When In substituting for Li (InLi) in lithium niobite (NbLiO2) (1 in 8) is calculated with PBEsol+DMFT, the largest long-lived d-shell local moment in the paramagnetic state is 0.024 μ_B and the maximum short-time (τ = 0) d-shell moment is 1.517 μ_B. We ran PBEsol+DMFT on Co5Ti (space group No. 65) and found that its largest long-lived d-shell local moment in the paramagnetic state is 0.586 μ_B, its maximum short-time (τ = 0) d-shell moment is 1.611 μ_B and its quasiparticle mass renormalization is 1.907. When Pd substituting for Ni in Mg3NiO4 (space group Pm-3m) (1 in 8) is calculated with PBEsol+DMFT, the largest long-lived d-shell local moment in the paramagnetic state is 1.876 μ_B and the maximum short-time (τ = 0) d-shell moment is 1.908 μ_B. When Fe2BiScO6 (space group No. 146) is calculated with PBEsol+DMFT, the largest long-lived d-shell local moment in the paramagnetic state is 4.714 μ_B and the maximum short-time (τ = 0) d-shell moment is 4.741 μ_B. When NiHfP (space group No. 62) is calculated with PBEsol+DMFT, the largest long-lived d-shell local moment in the paramagnetic state is 0.015 μ_B and the maximum short-time (τ = 0) d-shell moment is 0.988 μ_B. We ran PBEsol+DMFT on Pt2Ni2Rh3 (space group No. 63) and found that its largest long-lived d-shell local moment in the paramagnetic state is 0.300 μ_B, its maximum short-time (τ = 0) d-shell moment is 1.305 μ_B and its quasiparticle mass renormalization is 1.457. We ran PBEsol+DMFT on a neutral Te-on-Pd antisite (site 1 of 5) in CrPd14Te (space group P4/mmm) (32-atom cell) and found that its largest long-lived d-shell local moment in the paramagnetic state is 4.398 μ_B and its maximum short-time (τ = 0) d-shell moment is 4.476 μ_B. We ran PBEsol+DMFT on Nb3MgO8 (space group No. 8) and found that its largest long-lived d-shell local moment in the paramagnetic state is 0.128 μ_B and its maximum short-time (τ = 0) d-shell moment is 1.407 μ_B.